[RPBE] N at the symmetric [1-100] tilt grain boundary with (11-21) boundary plane in hcp Ru, A = 0.84 nm² per solute (remark: the same calculation in r2SCAN missed its lab check): E_seg at the most stable segregation site, relative to an interstitial site in bulk Ru (negative if bound) = -0.52 eV